a film of HfO2(101) (P42/nmc) on monolayer MoTe2 was studied in r2SCAN+rVV10 (remark: this method missed its lab check), where its bulk static εr of the film material along the surface normal equals 66.3 and its bulk-crystal electronic permittivity of the film material in the film's out-of-plane direction equals 4.78. Within r2SCAN+rVV10 with HSE06 band edges, Zn2V2O7(110) (C2/m) on HfZrO4(110) (P-1) [baddeleyite (110)] is found to have a valence band discontinuity ΔEv (positive if higher in Zn2V2O7) of -0.39 eV and a conduction band discontinuity ΔEc (positive if higher in Zn2V2O7) of -2.31 eV. amorphous LuNbO4 on 4H-SiC was studied in r2SCAN with hybrid band edges (remark: a learned potential made the glass), where its valence band discontinuity ΔEv (positive if higher in 4H-SiC) equals 2.407 eV. a film of ErAs(100) (Fm-3m) on HfO2(001) (P42/nmc) was studied in r2SCAN+rVV10 (remark: this method failed a lab check: work of separation), where its separation work equals 0.89 J m-2. a film of Ta2O5(100) (C2/c) on BiAlO3(11-20) (R3c) was studied in r2SCAN+rVV10, where its shortest interatomic distance across the interface equals 1.95 angstrom. a TiIr3(100) (Pm-3m) contact to ScNiBi(100) (F-43m) was studied in r2SCAN+rVV10 with HSE06 band edges (remark: this method failed a lab check: a barrier's change between two metals on one substrate), where its n-type Schottky barrier height equals 0.34 eV and its p-type Schottky barrier height equals -0.14 eV. Within r2SCAN+rVV10, a film of BaSnO3(100) (Pm-3m) on ScPtSb(100) (F-43m) is found to have a separation work of 1.95 J m-2, a shortest interatomic distance across the interface of 1.95 angstrom and an interface dipole potential of -0.25 eV. Within r²SCAN, Al2O3 with a crystalline Ni3Pt overlayer (remark: a learned potential made the glass; this method failed its lab check) is found to have a metal gate effective work function of 4.811 eV.